{"formula": "AlP", "sg": "F-43m", "case": "tensile loading in the [100] direction, uniaxial stress state", "xc": "DFT-r2SCAN", "strain energy at 15% tensile strain [meV atom⁻¹]": 150.8, "strain energy at 17.5% tensile strain [meV atom⁻¹]": 206.6, "strain energy at 20% tensile strain [meV atom⁻¹]": 270.8, "strain energy at 22.5% tensile strain [meV atom⁻¹]": 343.1, "strain energy at 25% tensile strain [meV atom⁻¹]": 422.8, "strain energy at 27.5% tensile strain [meV atom⁻¹]": 509.2}